First-principles data

| formula | space group | system | functional | remark | result |
|---|---|---|---|---|---|
| ZrSnS2Se2 | P2/m, No. 10 | - | DFT-LDA | doubtful | density of states within about 0.2 eV of the Fermi energy 0.176 states/eV per atom |
| ZrCuSiP(100) surface | P4/nmm, No. 129 | 5.3 Å film | r²SCAN | - | density of states within about 0.2 eV of the Fermi energy 0.667 states/eV per atom |
| Fe4Co(001) surface | I4/mmm, No. 139 | 14.3 Å film | r2SCAN+rVV10 | - | density of states within about 0.2 eV of the Fermi energy 0.717 states/eV per atom; spin polarization near the Fermi level -62.41 %; maximum site-projected spin moment 3.147 Bohr magnetons |
| WC-type NbN | P-6m2 | - | vdW-DF | - | density of states within about 0.2 eV of the Fermi energy 0.114 states/eV per atom |
| CrSi2 | I4/mmm, No. 139 | - | GGA-PBE | doubtful | density of states within about 0.2 eV of the Fermi energy 0.099 states/eV per atom |
| TaNbC2 | P4/mmm, No. 123 | - | GGA-PBEsol | - | density of states within about 0.2 eV of the Fermi energy 0.335 states/eV per atom; average electron speed at the Fermi level 8.660 10⁵ m/s |
| L12 TaCo3 | Pm-3m, No. 221 | - | GGA-PBE | - | density of states within about 0.2 eV of the Fermi energy 0.915 states/eV per atom; average electron speed at the Fermi level 2.649 10⁵ m/s |
| delta-AuSn | P63/mmc | - | GGA-PBEsol | - | density of states within about 0.2 eV of the Fermi energy 0.318 states/eV per atom; average electron speed at the Fermi level 11.39 10⁵ m/s |
| ScS | - | thin (110)-oriented layer, about 11 Å thick | r²SCAN | - | density of states within about 0.2 eV of the Fermi energy 0.446 states/eV per atom |
| 1T-PtSe2 | - | - | DFT-LDA | - | density of states within about 0.2 eV of the Fermi energy 0.267 states/eV per atom |
| Ni2CuSn(100) surface | Ama2, No. 40 | 8.5 Å film | GGA-PBE | - | density of states within about 0.2 eV of the Fermi energy 0.670 states/eV per atom |
| Si2CGe | Pmn21 | (100) surface, 5.0 Å film | DFT-LDA | - | density of states within about 0.2 eV of the Fermi energy 0.446 states/eV per atom |